First-principles data

compound & symmetry & system & method & remark & result \\
\hline
elementary step Al(C2H5)2(CH3O)* → Al(C2H5)(CH3O)* + C2H5* on the Al-terminated D0₂₃-ZrAl3(110) slab & - & - & rev-vdW-DF2 & this method missed its lab check & reaction barrier measured from the adsorbed reactant 0.06 eV; TS energy vs. gas-phase reactant -2.01 eV \\
amorphous mixed oxide of indium, gallium and zinc in the atomic proportions 4:1:1 & - & O atom (bonded to 3 In; to 3 In and 1 Zn without the defect; 2.77 Å from the defect) at two interstitial H from a split H2 (charge 0; as one H on metal and a hydroxyl; the metals nearest to either H are In at 1.8 Å, In at 2.6 Å, In at 2.6 Å, In at 2.6 Å and In at 2.7 Å) & r2SCAN & not checked against measurements; a learned potential made the glass; with the core hole its sign may differ & initial-state contribution to the O 1s binding energy shift from the average over O atoms in the defect-free film -0.36 eV; defect-induced initial-state shift in the O 1s binding energy of the same atom -0.18 eV \\
amorphous In-Ga oxide (In:Ga = 1:5) & - & O atom (bonded to 2 In and 1 Ga; 1.52 Å from the defect) at interstitial H (charge +1; as a hydroxyl; nearest metals Ga at 2.3 Å, Ga at 2.5 Å, In at 2.8 Å, Ga at 2.8 Å and In at 3.3 Å) & HSE06 on r2SCAN geometries & such values missed their lab check; a learned potential made the glass; includes a lasting rearrangement of the glass & C_Q (e²qQ/h) of ¹⁷O -3.26 MHz \\
wurtzite GaN with Mg on 25% of the cation sites and W on 8.33% of the cation sites & - & stress-free, one quasi-random Ga32Mg12W4N48 cell, lowest unconstrained path found for polarization reversal in 48 formula units & HSE06 on r2SCAN+rVV10 geometries & - & calculated bandgap energy (at the transition state) 1.25 eV \\
ordered Hf0.5Zr0.5O2 & Pc, No. 7 & Au dopant on a Hf site (Au_Hf), net spin 1 μB at charge -2 and 0 μB at charge -3 & HISS & it has rearranged away from the named sites; such values missed their lab check & E_em^vert (e⁻ capture, initial q = -2) 0.92 eV; E_opt (vertical), electron photoionization to the conduction band from charge -3 4.37 eV \\
Ru(0001), with a quarter layer of O in hcp hollows (2×2) & - & band of the bend of CH bonded to two C and Pt (mixed with the rock of CH3 bonded to Pt; the 5th highest in wavenumber of 5 such; 3 modes per cell) at the reacting site after the step Pt(MeCp)Me3 → C9H15Pt* + H* (Pt(MeCp)Me3 dissociates at a C-H bond of the ring's methyl), 1.0 nm² cell & PBEsol & such values missed their lab check in r2SCAN+rVV10; the product may have lower forms & harmonic freq. (intensity-weighted avg.) 784 cm^-1 \\
HBr/Si(100) at a coverage of 5.1 HBr per nm² (starting from the clean p(2×2) buckled-dimer surface) & - & recoil ejection of SiH2 from the surface, kick along the outward normal to the group SiH2 as a whole, which has 2 Si-Si bonds to the surface and whose Si lies 2.05 Å below the highest atom, 1.18 nm² cell at 0 K, one trajectory after a recoil of 6.18 eV & r2SCAN molecular dynamics & - & peak restoring force on the SiH2 group 3.69 eV/Å; distance risen by the SiH2 when the restoring force peaks 0.97 angstrom; angle of departure from the surface normal as the recoiling SiH2 comes clear 5 deg; E_trans,∥(SiH2) on clearing the surface 0.00 eV; kinetic part of the SiH2 rovibrational energy at escape 0.01 eV; lattice kinetic energy as the departing SiH2 clears the slab 0.58 eV \\
InF3(01-12) & - & ligand transfer F* + GaCl3 → Cl* + GaFCl2, which hands Cl to a top In atom (originally bonded to 6 F), 1.17 nm² cell & rev-vdW-DF2//r2SCAN+rVV10 & not checked against measurements & reactant adsorption energy before reaction (negative means binding) -1.47 eV; reaction energy from the separated reactants to the separated products -0.01 eV; energy of the adsorbed product state with respect to the separated reactants -0.81 eV; energy change on desorption of the gaseous product 0.81 eV \\
wurtzite aluminum nitride & - & Pd dopant on an Al site (Pd_Al), charge -1, spin 1, about Cs symmetry, nucleus: Pd with 4 N at 2.13 to 2.16 Å, part of the defect and with the most spin & HSE06 & transition-metal guests' couplings missed their lab check; the orbital term is left out, and may be large & smallest-magnitude principal value of the ¹⁰⁵Pd hyperfine tensor 47.1 MHz; intermediate-magnitude principal value of the ¹⁰⁵Pd hyperfine tensor 76.8 MHz; palladium-105 principal hyperfine constant largest in magnitude 83.0 MHz; core-polarisation contribution to the isotropic ¹⁰⁵Pd hyperfine constant 18.8 MHz \\
zinc-blende AlP & F-43m & Na on Al's site, charge -2 & HSE06 (partly with r2SCAN force constants) + T-matrix & not checked against measurements; the defect's scattering is probably a little low; a charged defect's resonance can depend on the cell's size & ν_res, lowest resonant scattering frequency of phonons, sharp or broad, from phase shifts 2.5 THz \\
4H-SiC & P63mc & Al on Si's site next to B on C's site, 4H polytype, charge -1, spin 1/2, on the hexagonal site of Si and the quasi-cubic site of C, about Cs symmetry, nucleus: C with 4 Si at 1.88 to 1.90 Å, 2.99 Å from the atom with the most spin & r2SCAN on HSE06 geometries & - & Voronoi atomic spin population ρ 0.039 electrons \\
one Sn adatom at the A step of Rh(111), the step with a square microfacet & - & - & transition-state theory on r2SCAN+rVV10 with PBEsol's prefactor & this method missed its lab check on barriers; the slab's magnetism may be an artefact; the prefactor is assumed, and may be tenfold off & step-down rate per path via exchange with a step-edge atom at 25 °C 1.4 s⁻¹; step-down rate per path via exchange with a step-edge atom at 100 °C 370 s⁻¹; step-down rate per path via exchange with a step-edge atom at 250 °C 210000 s⁻¹; step-down rate per path via exchange with a step-edge atom at 400 °C 7.2e+06 s⁻¹ \\
(Zn, Hf) co-doped layered hexagonal AlN with 16.7% Zn and 16.7% Hf on the cation sites, layers held flat & - & clamped to the wurtzite phase's (0001) plane at +3% biaxial strain, one quasi-random Al32Zn8Hf8N48 cell & LDA & not checked against measurements & unit-cell parameter a 3.288 angstrom; unit-cell parameter c 4.398 angstrom \\
TaC & Fm-3m & free-standing 0.45 nm thick (100) film, 2 atomic layers, 300 K, current along [011] & RPBE on rescaled r2SCAN geometries & not checked against measurements & ballistic conductance per unit width 6.14 G₀/nm; specific ballistic conductance G_b/A 1.06 ×10¹⁵ S/m²; ratio of ballistic conductance per cross-sectional area to that of the bulk 1.00; (σ/τ)/(σ/τ)_bulk at equal constant τ 0.809 \\
O-deficient site (V_O) with 2 H added, close to the a-HfO2/a-SiO2 interface & - & 5.5 Å into the amorphous HfO2 from interface 1 & HSE06 & one site in one model & total spin magnetisation in charge state +1 1 Bohr magnetons; largest local magnetic moment by Hirshfeld analysis, on Hf, charge state +1 0.33 Bohr magnetons \\
silylated SiO2 (α-cristobalite, (101) face) with 2.4 –OSi(CH₃)₃ and 2.4 residual OH per nm² & - & C atom (in C5H5F3O2; bonded to 3 H and C) of reacted trifluoroacetylacetone (enol) (turned into C6H8F3O2 (with CH3 from the slab, on Si)), coverage 0.61 per nm² & r2SCAN on r2SCAN+rVV10 geometries & one of several forms of this termination; other products may be lower & ground-state Bader charge of C 0.00 e; net Bader charge of the core-ionized carbon atom, core-hole charge included -1.15 e; adsorbate Bader electron gain in the core-hole state (overstates charge transfer) 0.11 \\
hydroxylated α-Al2O3(0001) surface (15.3 bridging OH nm⁻²) & - & reaction O-H* + (O)2AlMe* → (O)3Al* + CH4 (later ligand exchange; following O-H* + AlMe3 → O-AlMe2* + CH4 and then O-H* + O-AlMe2* → (O)2AlMe* + CH4; the grafted Al is bonded to two O and one OH of the surface), 1.37 nm² cell & ωB97M-V//r2SCAN+rVV10 & not checked against measurements & reaction energy with products at infinite separation 0.16 eV; E_rxn to the isolated products, best site sampled 0.00 eV; ΔE_rxn (adsorbed products, before desorption) -0.05 eV; ΔE_des of the gaseous product 0.22 eV \\
interstitial H in amorphous In2O3 (in cells of 150 atoms) & - & 150-atom sample no. 6 & r2SCAN & a learned potential made the glass; not checked against measurements & average relative energy across all O sites, with the most stable configuration found as zero, charge +1 0.99 eV; standard deviation of the energy distribution over all O sites, +1 charge state 0.38 eV \\
an In dangling bond (backed by two P and one O) with added OH near the interface of Al2O3 on In-terminated InP(001) & - & 0.4 Å into the InP from interface 1, the upper cation-terminated (001) face of InP against Al2O3 & r2SCAN & one site in one model; includes a wider rearrangement of the stack; the site was built around H, so may be tight; a lower structure may be missing; the passivant also bonds to other atoms; not checked against measurements & binding energy relative to the gas-phase OH radical (positive when bound), Fermi energy at the VBM of InP 3.17 eV; OH binding energy vs. the free radical, positive when bound, E_F at InP mid-gap 3.67 eV \\
hexagonal indium nitride & - & Ag dopant on an In site (Ag_In), with the pure elements as reservoirs & HSE06 & an unsure finite-size correction; not checked against measurements & defect formation energy with E_F halfway between the VBM and CBM 4.41 eV; most stable charge state with the Fermi level at midgap 2 e; defect formation energy of the +2 charge state for E_F at the valence band edge 3.73 eV; defect formation energy of the 0 charge state for E_F at the valence band edge 4.95 eV \\
COOH coadsorbed with EtCp on Ir(111) (EtCp preadsorbed at 1.9 nm⁻²) & - & 1.61 nm² cell & r2SCAN+rVV10//rev-vdW-DF2 & the same calculation in rev-vdW-DF2 missed its lab check on clean surfaces; the clean surface's cell may differ in width & adsorption energy penalty vs. the clean surface (positive = weaker binding) 0.06 eV \\
periclase (magnesium oxide) & - & Sc-Sc pair (Sc_Mg–Sc_Mg), charge +1, spin 1/2, about D2h symmetry, nucleus: Sc with 6 O at 2.11 to 2.17 Å, part of the defect and with the most spin, mean of 2 alike & PBEsol on HSE06 geometries & not checked against measurements & eQV_zz/h at the ⁴⁵Sc nucleus 1.92 MHz \\
Mo((CH3)3CN)2(N(CH3)2)2* → Mo((CH3)3CN)(N(CH3)2)2* + (CH3)3CN* on Mo(321) with 5.4 CO/nm² preadsorbed & - & 1.67 nm² cell & RPBE//rev-vdW-DF2 & the barrier may be far too high, as the path may not begin at the reactant's lowest pose; the layer rearranges into a higher form than its reference, and a lower one may exist & TS energy vs. gas-phase reactant 2.42 eV \\
H transfer to the surface (NH3* → NH2* + H*) on the Si-terminated TaSi2(10-12) slab with a preadsorbed N layer of 7.9 atoms nm⁻² & - & 1.53 nm² cell & RPBE//rev-vdW-DF2 & not checked against measurements; the surface itself rearranges; the search may have missed a lower arrangement of the layer; may include a further rebuilding of the surface & reaction energy at infinite separation of the adsorbed species -0.83 eV \\
reaction AlCpI2* → AlCpI* + I* on Al/Cu-terminated θ-CuAl2(101) & - & - & r2SCAN+rVV10//rev-vdW-DF2 & this method puts whole depositions too far uphill & reaction energy at infinite separation of the adsorbed species -0.07 eV \\
cubic scandium oxide & - & C dopant on an O site (C_O), in the growth that favours it most, with chemical potentials relative to the elements of 0 eV for C and -5.36 eV for O & r2SCAN with HSE06 band edges & an unsure finite-size correction; not checked against measurements & defect formation energy of the +6 charge state for E_F at the valence band edge -9.81 eV \\
In on Ti's site in amorphous TiSi & - & mean over sites & r2SCAN & not checked against measurements; a learned potential made the glass; only 2 sites gave a value; sites were chosen for an easy hop of the host's atom & migration barrier into a neighboring Ti vacancy 0.23 eV; vacancy-assisted diffusion activation energy measured from the Ti self-diffusion value (difference of migration barriers, less the binding to the vacancy) -0.70 eV \\
rutile germanium dioxide & P4_2/mnm, No. 136 & F-Si pair (F_O–Si_Ge), charge +1, C2v symmetry, local vibrational mode: the highest of 2, mostly of atoms other than the defect's Si and F & r2SCAN & may lie within the host's longitudinal optical band & squared amplitude of the normalised mass-weighted eigenvector on one O atom at a distance of 1.70 Å from the defect Si 0.61; fractional contribution to the mode kinetic energy from an O atom in the neighbourhood of the defect 0.15; fraction of the mode's kinetic energy localized on the defect's Si atom 0.07 \\
aqueous-phase reaction Hf(OH)3-OHf(OH)3 + H2C2O4 breaking the Hf-O bond (cluster model of HfO2) & - & 3 further explicit waters, etchant at 1 mol/L, a path on which the metal first binds the new group & LC-ωPBE-D3(BJ)/SMD//B3LYP-D4 & this method missed its lab check; includes the metal's uptake of water; the metal may hold too few waters; forms with a further bridge, which can be much lower, were left out & relative Gibbs energy of intermediate 1 (bond intact, new group other than H2O on the metal center, 25 °C, separated reactants = 0) -154.3 kJ mol⁻¹; G(TS2) − ΣG(isolated reactants) for the Hf–O bond-forming step at 25 °C -128.6 kJ mol⁻¹; G(INT2) − G(separated reactants) at 25 °C (bond intact, new non-aqua ligand on the metal) -182.2 kJ mol⁻¹; Gibbs free energy of TS3 (Hf-O bond cleavage) relative to the separated reactants at 25 °C -128.2 kJ mol⁻¹; ΔG of the product complex vs. separated reactants (25 °C) -167.1 kJ mol⁻¹ \\
the gas-phase addition Nb((CH3)3CN)(N(CH3)2)3 + BH3 → NbH(BH2NC(CH3)3)(N(CH3)2)3 & - & - & transition-state theory with Eckart tunneling on ωB97M-V//ωB97X-D3(BJ) & not checked against measurements; in ωB97M-V at 300 °C it's limited by collisions, so only an upper bound; part of the path wasn't followed, so the barrier may be higher; a lower saddle may exist; overstated, as the saddle lies below the reactants; may be far slower at low pressure; the pair may be trapped as a complex & log10 k at 100 °C (high-pressure limit, k in cm³ molecule⁻¹ s⁻¹) -9.2; log10 k at 200 °C (high-pressure limit, k in cm³ molecule⁻¹ s⁻¹) -9.2; log10 k at 300 °C (high-pressure limit, k in cm³ molecule⁻¹ s⁻¹) -9.1; log10 k at 400 °C (high-pressure limit, k in cm³ molecule⁻¹ s⁻¹) -9.1 \\
bare GaAs(110) with an in-plane strain of −3.0% & - & reaction AsH3(g) → AsH2* + H* (dissociative adsorption; AsH2 goes to the Ga atom and H to the As atom) at two bonded surface atoms (bare Ga and bare As), 1.27 nm² cell & transition-state theory on HSE06-D3(BJ)//r2SCAN+rVV10 & r2SCAN+rVV10 missed its lab check on barriers & log₁₀ of the rate of crossing the barrier from the gas, per free site, in s⁻¹, at p = 1 Torr and T = 400 °C -0.8; log₁₀ of the rate of crossing the barrier from the gas, per free site, in s⁻¹, at p = 1 Torr and T = 550 °C -0.1; log₁₀ of the rate of crossing the barrier from the gas, per free site, in s⁻¹, at p = 1 Torr and T = 700 °C 0.4; log10 k (s⁻¹) for barrier crossing from the adsorbed state, 400 °C 3.9; log10 k (s⁻¹) for barrier crossing from the adsorbed state, 550 °C 5.5; log10 k (s⁻¹) for barrier crossing from the adsorbed state, 700 °C 6.6 \\
unmodified RuAl (110) surface & - & ordered monolayer of the phosphonic acid C7H9O3P (R-PO(OH)2 → RPO3H* + ½ H2, R = benzyl), 3.19 molecules per nm², 2 per cell & optB88-vdW on rev-vdW-DF2 geometries & not checked against measurements; r2SCAN+rVV10's magnetism here may be an artefact & reaction energy per molecule relative to the uncoated surface and gas-phase molecules (negative = favorable) -2.63 eV \\